- reaction N$_2$O* → NO* + N* on Ru(0001) precovered with 1.3 hfac per nm², 1.59 nm² cell, hfac: hexafluoroacetylacetonate: rev-vdW-DF2 N-N distance in the transition state (breaking bond) 1.60 Å, magnitude of the transition state's imaginary frequency (rigid slab) 333 cm-1, net Bader charge on the adsorbate in the transition state -1.15 e, zero-point correction to the forward barrier -0.02 eV